Simulation summary

We ran r2SCAN on Ga11O15N (P1) and found that its elastic constant (C24) is -2.2 GPa, its elastic constant (C25) is 4.1 GPa, its elastic constant (C26) is -0.3 GPa, its elastic constant (C34) is 1.7 GPa, its elastic constant (C35) is 17.2 GPa and its elastic constant (C36) is -1.8 GPa.